crystal	system	functional	remark	energy barrier to migrate 10 Å from the most stable site [eV]
an extra Mg atom in amorphous SiO2 of ordinary density, built by bond switching	charge +2, mean over cells	HSE06 on r2SCAN geometries	not checked against measurements; the glass is a bond-switching model	1.18
additional Mg atom in porous low-k organosilicate (SiCOH) containing two CH3 groups for every three Si	charge +2, mean over cells	PBEsol on r2SCAN geometries	not checked against measurements; the glass is a bond-switching model	1.89
single La interstitial in amorphous SiOₓ, x = 1.5	charge +1, mean over cells	PBEsol on r2SCAN geometries	not checked against measurements; the glass is a bond-switching model; may be too low, as a lower state was found	1.82
interstitial La in a-C:H (36 at.% H)	charge 0, mean over cells	DD-PBE0 on r2SCAN geometries	not checked against measurements; the glass is a bond-switching model; a lower path may be missing; charge or spin leaves the guest in some cells	2.79
an extra Rb atom in organosilicate glass (SiCOH) with CH2 as a quarter of its bridges	charge +1, mean over cells	r²SCAN	not checked against measurements; the glass is a bond-switching model	1.32
single K interstitial in amorphous SiOₓ, x = 1.5	charge +1, mean over cells	HSE06 on r2SCAN geometries	not checked against measurements; the glass is a bond-switching model	1.38
interstitial Na in amorphous ZrSiO4	charge +1, mean over cells	PBEsol on r2SCAN geometries	not checked against measurements; a learned potential made the glass	1.55
interstitial Mo in amorphous Zr2Al2O7	charge +3, mean over cells	PBEsol on r2SCAN geometries	not checked against measurements; a learned potential made the glass; an electronic state is unsure; a lower path may be missing; a saddle is unconfirmed	5.23
an extra Al atom in amorphous ZnSnO3	charge +3, mean over cells	r²SCAN	not checked against measurements; a learned potential made the glass	2.58
an extra La atom in amorphous ZrO2	charge +3, mean over cells	r2SCAN+rVV10 on r2SCAN geometries	not checked against measurements; a learned potential made the glass; a lower path may be missing; a saddle is unconfirmed	6.75
interstitial In in amorphous Al3O3N	charge +1, mean over cells	PBEsol on r2SCAN geometries	not checked against measurements; a learned potential made the glass	3.62
an extra Ru atom in amorphous MgSiO3	charge 0, mean over cells	r²SCAN	not checked against measurements; a learned potential made the glass; a lower path may be missing	1.83
an extra Au atom in amorphous As2Se3	charge +1, mean over cells	HSE06 on r2SCAN geometries	the same calculation in r2SCAN missed its lab check; a learned potential made the glass; the guest binds to a flaw of the glass in some cells	0.93
interstitial Al in amorphous Zr2Al2O7	charge +3, mean over cells	PBEsol on r2SCAN geometries	not checked against measurements; a learned potential made the glass	3.49
interstitial Na in amorphous MgSiO3	charge +1, mean over cells	PBEsol on r2SCAN geometries	not checked against measurements; a learned potential made the glass	2.17
an extra La atom in amorphous Al2O3	charge +3, mean over cells	r²SCAN	not checked against measurements; a learned potential made the glass; a lower path may be missing	5.26
single Ca interstitial in amorphous SiOₓ, x = 1.5	charge +1, mean over cells	PBEsol on r2SCAN geometries	not checked against measurements; the glass is a bond-switching model; charge or spin leaves the guest in some cells	0.79
interstitial Sn in amorphous InGaZnO4	charge +4, mean over cells	HSE06 on r2SCAN geometries	not checked against measurements; a learned potential made the glass; a lower path may be missing	3.82
single Cu interstitial in amorphous SiOₓ, x = 1.5	charge 0, mean over cells	r²SCAN	not checked against measurements; the glass is a bond-switching model	1.13
interstitial Li in amorphous SiO2	charge +1, mean over cells	DD-PBE0 on r2SCAN geometries	the same calculation in r2SCAN missed its lab check; a learned potential made the glass	0.62
interstitial Tl in organosilicate glass (SiCOH) with CH2 making up a quarter of the inter-silicon bridges	charge +1, mean over cells	r2SCAN+rVV10 on r2SCAN geometries	not checked against measurements; the glass is a bond-switching model	0.98
interstitial K in a-SiCN:H with 39 at.% H	charge +1, mean over cells	DD-PBE0 on r2SCAN geometries	not checked against measurements; the glass is a bond-switching model	0.79
an extra Co atom in hydrogenated amorphous silicon carbide (SiC:H) with 42% H	charge 0, mean over cells	r2SCAN+rVV10 on r2SCAN geometries	not checked against measurements; the glass is a bond-switching model; a lower path may be missing	2.24
extra In atom in amorphous sp²-bonded BN	charge +1, mean over cells	PBEsol on r2SCAN geometries	not checked against measurements; the glass is a bond-switching model	3.36
interstitial K in amorphous ZrO2	charge +1, mean over cells	DD-PBE0 on r2SCAN geometries	not checked against measurements; a learned potential made the glass; a lower path may be missing	3.65
an extra Sn atom in amorphous Al2O3	charge +2, mean over cells	HSE06 on r2SCAN geometries	not checked against measurements; a learned potential made the glass; a lower path may be missing	4.47
an extra Ge atom in fluorosilicate glass (SiOF) with 7% F	charge +1, mean over cells	PBEsol on r2SCAN geometries	not checked against measurements; the glass is a bond-switching model	0.63
interstitial Al in a-SiN:H with 20 at.% H	charge +1, mean over cells	DD-PBE0 on r2SCAN geometries	not checked against measurements; the glass is a bond-switching model; may be too low, as a lower state was found; a lower path may be missing; the guest binds to a flaw of the glass in some cells	3.64
interstitial Mo in a-SiCN:H with 39 at.% H	charge +1, mean over cells	HSE06 on r2SCAN geometries	not checked against measurements; the glass is a bond-switching model; an electronic state is unsure; a saddle is unconfirmed; a lower path may be missing	2.78
interstitial Na in amorphous TeO2	charge +1, mean over cells	r²SCAN	not checked against measurements; a learned potential made the glass	1.22
single Ru interstitial in amorphous SiOₓ, x = 1.5	charge 0, mean over cells	HSE06 on r2SCAN geometries	not checked against measurements; the glass is a bond-switching model; an electronic state is unsure; may be too low, as a lower state was found	4.26
interstitial Y in a-SiN:H with 20 at.% H	charge +1, mean over cells	r2SCAN+rVV10 on r2SCAN geometries	not checked against measurements; the glass is a bond-switching model; a lower path may be missing	4.00